{"compound": "zirconium tantalum carbide ZrTaC₂", "space_group": "R3̄m", "method": "r²SCAN", "interband contribution to ε_2 at 0.5 eV": 48, "interband contribution to ε_2 at 0.75 eV": 17, "interband contribution to ε_2 at 1 eV": 9.4, "interband contribution to ε_2 at 1.25 eV": 6.8, "interband contribution to ε_2 at 1.5 eV": 5.2, "interband contribution to ε_2 at 2 eV": 4.7}
{"compound": "Hg₂(H₂S)(SH)", "space_group": "P1", "method": "r2SCAN+rVV10", "interband contribution to ε_2 at 3 eV": 4.7, "interband contribution to ε_2 at 5 eV": 4.9}
{"compound": "titanium niobium gallium nitride Ti₃NbGa₂N₂", "space_group": "P3m1", "method": "r²SCAN", "interband contribution to ε_2 at 0.5 eV": 51, "interband contribution to ε_2 at 0.75 eV": 29, "interband contribution to ε_2 at 1 eV": 31, "interband contribution to ε_2 at 1.25 eV": 29, "interband contribution to ε_2 at 1.5 eV": 22, "interband contribution to ε_2 at 2 eV": 22}
{"compound": "strontium tin arsenide Sr₂SnAs₂", "space_group": "P4/mbm", "method": "r2SCAN+rVV10", "interband contribution to ε_2 at 3 eV": 9.0, "interband contribution to ε_2 at 5 eV": 6.1}
{"compound": "ScZn₂In intermetallic", "space_group": "P4/mmm", "method": "r²SCAN", "interband contribution to ε_2 at 0.5 eV": 32, "interband contribution to ε_2 at 0.75 eV": 27, "interband contribution to ε_2 at 1 eV": 25, "interband contribution to ε_2 at 1.25 eV": 22, "interband contribution to ε_2 at 1.5 eV": 17, "interband contribution to ε_2 at 2 eV": 18}
{"compound": "Ni2PtSi", "space_group": "P4/mmm", "method": "r²SCAN", "interband contribution to ε_2 at 0.5 eV": 19, "interband contribution to ε_2 at 0.75 eV": 21, "interband contribution to ε_2 at 1 eV": 31, "interband contribution to ε_2 at 1.25 eV": 47, "interband contribution to ε_2 at 1.5 eV": 53, "interband contribution to ε_2 at 2 eV": 38}
{"compound": "niobium boride Nb₂B", "space_group": "I4/mcm", "method": "r²SCAN", "interband contribution to ε_2 at 3 eV": 19, "interband contribution to ε_2 at 5 eV": 12}
{"compound": "Ca2PtCu3Sn4", "space_group": "P-4m2", "method": "r²SCAN", "interband contribution to ε_2 at 0.5 eV": 63, "interband contribution to ε_2 at 0.75 eV": 45, "interband contribution to ε_2 at 1 eV": 24, "interband contribution to ε_2 at 1.25 eV": 28, "interband contribution to ε_2 at 1.5 eV": 19, "interband contribution to ε_2 at 2 eV": 9.2}
{"compound": "C1b MnRhSb", "method": "r²SCAN", "interband contribution to ε_2 at 0.5 eV": 33, "interband contribution to ε_2 at 0.75 eV": 18, "interband contribution to ε_2 at 1 eV": 5.6, "interband contribution to ε_2 at 1.25 eV": 4.1, "interband contribution to ε_2 at 1.5 eV": 4.3, "interband contribution to ε_2 at 2 eV": 10}
{"compound": "Co2AlB2", "space_group": "P4/mbm", "method": "r²SCAN", "interband contribution to ε_2 at 3 eV": 11, "interband contribution to ε_2 at 5 eV": 11}
{"compound": "ScRhGa", "space_group": "P-62m", "method": "r²SCAN", "interband contribution to ε_2 at 0.5 eV": 111, "interband contribution to ε_2 at 0.75 eV": 82, "interband contribution to ε_2 at 1 eV": 40, "interband contribution to ε_2 at 1.25 eV": 25, "interband contribution to ε_2 at 1.5 eV": 18, "interband contribution to ε_2 at 2 eV": 12}
{"compound": "NiRu₂Ir₃ intermetallic", "space_group": "P2₁/m", "method": "r²SCAN", "interband contribution to ε_2 at 3 eV": 21, "interband contribution to ε_2 at 5 eV": 6.1}
{"compound": "Sc2AgZn", "space_group": "Fm-3m", "method": "r²SCAN", "interband contribution to ε_2 at 3 eV": 8.6, "interband contribution to ε_2 at 5 eV": 6.8}
{"compound": "La2Y2Ag", "space_group": "I4/mmm", "method": "r²SCAN", "interband contribution to ε_2 at 0.5 eV": 45, "interband contribution to ε_2 at 0.75 eV": 34, "interband contribution to ε_2 at 1 eV": 31, "interband contribution to ε_2 at 1.25 eV": 31, "interband contribution to ε_2 at 1.5 eV": 29, "interband contribution to ε_2 at 2 eV": 19}
{"compound": "Pd3Ag2Sn", "space_group": "Cmmm", "method": "r²SCAN", "interband contribution to ε_2 at 0.5 eV": 48, "interband contribution to ε_2 at 0.75 eV": 38, "interband contribution to ε_2 at 1 eV": 32, "interband contribution to ε_2 at 1.25 eV": 24, "interband contribution to ε_2 at 1.5 eV": 19, "interband contribution to ε_2 at 2 eV": 15}
{"compound": "Rh₅Al₆ intermetallic", "space_group": "Immm", "method": "r²SCAN", "interband contribution to ε_2 at 3 eV": 9.3, "interband contribution to ε_2 at 5 eV": 6.3}
{"compound": "Mg8Pd2Zn", "space_group": "Cm", "method": "r²SCAN", "interband contribution to ε_2 at 0.5 eV": 138, "interband contribution to ε_2 at 0.75 eV": 58, "interband contribution to ε_2 at 1 eV": 30, "interband contribution to ε_2 at 1.25 eV": 21, "interband contribution to ε_2 at 1.5 eV": 19, "interband contribution to ε_2 at 2 eV": 18}
{"compound": "La₄C₂S", "space_group": "R3̄m", "method": "r2SCAN+rVV10", "interband contribution to ε_2 at 0.5 eV": 23, "interband contribution to ε_2 at 0.75 eV": 16, "interband contribution to ε_2 at 1 eV": 7.5, "interband contribution to ε_2 at 1.25 eV": 6.0, "interband contribution to ε_2 at 1.5 eV": 9.2, "interband contribution to ε_2 at 2 eV": 13}
{"compound": "Mg2InBi", "space_group": "P21/m", "method": "r2SCAN+rVV10", "interband contribution to ε_2 at 0.5 eV": 46, "interband contribution to ε_2 at 0.75 eV": 40, "interband contribution to ε_2 at 1 eV": 41, "interband contribution to ε_2 at 1.25 eV": 37, "interband contribution to ε_2 at 1.5 eV": 35, "interband contribution to ε_2 at 2 eV": 36}
{"compound": "BaIn₄Sn₂ intermetallic", "space_group": "Cmmm", "method": "r²SCAN", "interband contribution to ε_2 at 0.5 eV": 86, "interband contribution to ε_2 at 0.75 eV": 55, "interband contribution to ε_2 at 1 eV": 60, "interband contribution to ε_2 at 1.25 eV": 50, "interband contribution to ε_2 at 1.5 eV": 36, "interband contribution to ε_2 at 2 eV": 26}
{"compound": "CuIBr", "space_group": "P21/c", "method": "r2SCAN+U+rVV10", "interband contribution to ε_2 at 0.5 eV": 21, "interband contribution to ε_2 at 0.75 eV": 9.3, "interband contribution to ε_2 at 1 eV": 5.2, "interband contribution to ε_2 at 1.25 eV": 3.4, "interband contribution to ε_2 at 1.5 eV": 2.4, "interband contribution to ε_2 at 2 eV": 1.4}
{"compound": "Ba₂Ag₃SnBi₄ intermetallic", "space_group": "P4̄m2", "method": "r2SCAN+rVV10", "interband contribution to ε_2 at 3 eV": 13, "interband contribution to ε_2 at 5 eV": 5.9}
{"compound": "lanthanum titanium rhodium silicide La₂TiRh₄Si₃", "space_group": "P4̄m2", "method": "r²SCAN", "interband contribution to ε_2 at 3 eV": 16, "interband contribution to ε_2 at 5 eV": 9.0}
{"compound": "scandium zinc gallium germanide Sc₃ZnGa₃Ge₂", "space_group": "P6̄2m", "method": "r²SCAN", "interband contribution to ε_2 at 0.5 eV": 26, "interband contribution to ε_2 at 0.75 eV": 36, "interband contribution to ε_2 at 1 eV": 33, "interband contribution to ε_2 at 1.25 eV": 42, "interband contribution to ε_2 at 1.5 eV": 41, "interband contribution to ε_2 at 2 eV": 24}